Computed values

rhombohedral CuVO₃ (space group R3c, No. 161); r²SCAN+U; maximum local moment m_max 0.63 μB; spontaneous magnetization 0.00 T; unsigned degree of spin polarisation at EF 100 %
cubic SbAs (space group P2₁3, No. 198), carriers: electrons; a model fitted to full electron-phonon transport (PBEsol, on bands fitted to HSE06's, with spin-orbit coupling) (remark: not converged); maximum n-type power factor (direction-averaged, from a model fitted to full matrix elements) 29 μW/(cm K²)
AgHg2AlTe4 (space group I-42m), temperature: 600, bands: hse06, carriers: electrons, doping: 19; strained cells' levels (r²SCAN, without spin-orbit coupling); conduction-band deformation potential 5.7 eV
cubic Cd₄TeSe₃ (space group P4̄3m, No. 215), temperature: 300; r²SCAN+rVV10; maximum directional lattice thermal conductivity at 300 K from the Boltzmann transport equation with r2SCAN 3.85 W/mK; average LTC at 300 K excluding isotope scattering, from r2SCAN Boltzmann transport calculations 3.88 W/mK; 4-phonon to total scattering rate ratio for heat-carrying modes (phonon BTE, r2SCAN, 300 K) 32.3 %; phonon MFP at 50% of cumulative κL at 300 K from the Boltzmann transport equation with r2SCAN 79.0 nm; r2SCAN phonon thermal conductivity in the a direction at 300 K from Boltzmann transport theory 3.85 W/mK; lattice thermal conductivity along the b axis at 300 K (BTE, r2SCAN) 3.85 W/mK
hexagonal CsZnSb (space group P6₃/mmc, No. 194), temperature: 600, bands: hse06, carriers: holes, doping: 19; derived from strained cells' stresses (r²SCAN+rVV10); longitudinal elastic wave velocity vl 3.3 km/s
trigonal Sc₇B₈O₃ (space group P3̄m1, No. 164); phonons alone in r²SCAN, at 300 K; electron λ_mfp (300 K, r2SCAN, any SOC correction applied) 9.9 nm; electron-phonon resistivity ρe-ph at T = 300 K 23.96 μΩ cm
cubic Ba₂HgTeO₆ (space group Fm3̄m, No. 225); r2SCAN meta-GGA; total magnetic moment per atom 0.0 Bohr magnetons per atom
orthorhombic Ti₂Nb₂O₉ (space group Pmmn, No. 59); r2SCAN meta-GGA; bulk modulus K 124 GPa
monoclinic As₂Te₂Se (space group P2₁/c, No. 14); r²SCAN+D4; total magnetic moment per atom 0.0 Bohr magnetons per atom
Ti2GeO6 (space group P42/mnm); r2SCAN meta-GGA; atomic volume 10 Å³/atom
cubic Y₄SbTe₃ (space group Pm3̄m, No. 221); r²SCAN, from the Fermi surface; ⟨ωp⟩ 4.93 eV
cubic CaCr₃O₄ (space group Pm3̄n, No. 223); r²SCAN+U; bulk modulus K 160 GPa
tetragonal CdZnSi₂As₄ (space group I4̄, No. 82); r²SCANh; atomic volume 23 Å³/atom
tetragonal Cu₉Be₅AuSi₅S₂₀ (space group I4̄, No. 82), temperature: 300, mass of: Au, mass: 63.5; Boltzmann equation in r²SCAN, with Au's mass set to 63.5; mean fractional linewidth ⟨Γ/ω⟩ at T = 300 K from the phonon BTE (r2SCAN, one element assigned a different mass) 2.93 %; four-phonon scattering fraction for heat-carrying modes at 300 K from the Boltzmann transport equation with r2SCAN and an altered atomic mass for one element 15.3 %; phonon mean free path at 50% cumulative lattice thermal conductivity at 300 K (BTE, r2SCAN, one element's mass changed) 47.8 nm
orthorhombic TlBaCuO₂ (space group Pnma, No. 62); r²SCAN+U; shear modulus 9 GPa; modulus of elasticity 25 GPa
Sn2Bi (space group R-3m); r2SCAN meta-GGA; ρ_calc 6.76 g/cm³; cohesive energy of the solid 2.90 eV/atom; DOS at the Fermi level 0.08 per eV per atom
orthorhombic CuMg₂Se₆ (space group Pbca, No. 61); r²SCAN+rVV10; ρ_calc 5.10 g/cm³; ΔE vs. competing phases 33 meV atom⁻¹; cohesive energy of the solid 3.35 eV/atom; DOS at the Fermi level 0.35 per eV per atom
tetragonal Li₅Pd₄H₄F₅ (space group I4/mmm, No. 139); a learned potential, on a structure that the potential relaxed and DFT didn't; volume of the MLFF-optimized structure without DFT optimization 8.66 Å³/atom; formation energy from a machine-learning potential on its own relaxed structure without DFT relaxation -1.738 eV/atom; MLP-predicted formation energy with respect to competing phases for a structure relaxed by the MLP only, without DFT 86 meV atom⁻¹
rhombohedral Li₄FeH₆ (space group R3̄c, No. 167); HSE06 hybrid DFT; calculated VBM–CBM gap 3.9 eV
Zn8TeSe7 (space group F-43m); HSE06 hybrid DFT; ΔHf -0.8 eV/atom
orthorhombic LuIrSe₂S (space group Pnma, No. 62); HSE06+D3; total magnetic moment per atom 0.0 Bohr magnetons per atom
tetragonal Li₁₈BeCl₂₀ (space group P4̄2m, No. 111); r2SCAN meta-GGA; ρ_calc 1.74 g/cm³; ΔE vs. competing phases 8 meV atom⁻¹; cohesive energy of the solid 3.52 eV/atom
Ba2HgS3 (space group Pnma); HSE06 hybrid DFT; calculated lowest direct bandgap 2.32 eV
Os3O8Br2 (space group I4/mmm); r²SCAN+rVV10; ρ_calc 6.89 g/cm³; ΔE vs. competing phases 37 meV atom⁻¹; cohesive energy of the solid 4.87 eV/atom; DOS at the Fermi level 0.46 per eV per atom
LiMoOCl2F3 (space group P-1); rev-vdW-DF2; total magnetic moment per atom 0.0 Bohr magnetons per atom
tetragonal KLaW₂O₈ (space group I4̄, No. 82); r2SCAN meta-GGA; shear modulus 33 GPa; modulus of elasticity 86 GPa
Pd2P2O7 (space group C2/c), (001) surface; r2SCAN meta-GGA; ionization potential 7.0 eV
hexagonal Sc₃P₂Te (space group P6₃/mmc, No. 194), spin-orbit: if heavy; the Boltzmann equation for a metal (on r²SCAN's electron-phonon coupling, with PBEsol's spin-orbit correction); electron-phonon resistivity ρe-ph at T = 300 K 18.65 μΩ cm; ρph(300 K) along the best-conducting direction (r2SCAN, SOC-corrected where applicable) 12.57 μΩ cm; ρ_max/ρ_min over directions (r2SCAN, SOC-corrected where applicable) 46.96; electron λ_mfp (300 K, r2SCAN, any SOC correction applied) 14.8 nm; Drude relaxation time at 300 K (r2SCAN, with any spin-orbit correction) 28.3 fs; 300 K resistivity of 8-nm-wide square nanowires from r2SCAN, corrected for spin-orbit interaction where applicable 26.5 μΩ cm
tetragonal TmBi₂O₄I (space group P4/mmm, No. 123); r²SCAN+rVV10 (remark: 4f moments left out); total magnetic moment per atom 0.0 Bohr magnetons per atom
Li3Nb3MoRu4Ge4 (space group R3m); HSE06 hybrid DFT; calculated VBM–CBM gap 0.7 eV
rhombohedral MgCdZn₂Te₄ (space group R3m, No. 160), carriers: both; HSE06 with spin-orbit coupling where it matters, over all directions; CBM effective mass 0.13 m₀
rhombohedral GeSb₂Te (space group R3m, No. 160); r²SCAN+rVV10; atomic volume 30 Å³/atom